First-principles data

InGaZnO₄ (space group R3m) with 6.25% Ta substitution on the Ga sublattice (7.7×10²⁰ cm⁻³) (periodically doped crystal, Ga and Zn segregated by layer, neutral dopants, cell held at the pristine r2SCAN size and shape, no spin-orbit interaction) was studied in DFT-r2SCAN (remark: not checked against measurements), where its mean energy of the lowest Ta d level in the conduction band (above the valence band edge) equals 3.87 eV, its bottom of the lowest Ta d level in the conduction band (above the valence band edge) equals 3.82 eV, its top of the lowest Ta d level in the conduction band (above the valence band edge) equals 3.96 eV, its filling of the lowest Ta d level in the conduction band equals 0.0 % and its share on Ta of the lowest Ta d level in the conduction band equals 62 %.
Within LAK on r2SCAN geometries, R3m-phase InGaZnO₄ doped on the Ga site at Ta/(Ta + Ga) = 11.1 at.% (1.4×10²¹ Ta atoms/cm³) (periodically doped crystal, Ga and Zn segregated by layer, neutral dopants, cell held at the pristine r2SCAN size and shape, no spin-orbit interaction) (remark: not checked against measurements) is found to have a mean energy of the lowest Ta d level in the conduction band (above the valence band edge) of 4.14 eV, a bottom of the lowest Ta d level in the conduction band (above the valence band edge) of 3.99 eV, a top of the lowest Ta d level in the conduction band (above the valence band edge) of 4.18 eV, a filling of the lowest Ta d level in the conduction band of 0.0 % and a share on Ta of the lowest Ta d level in the conduction band of 63 %.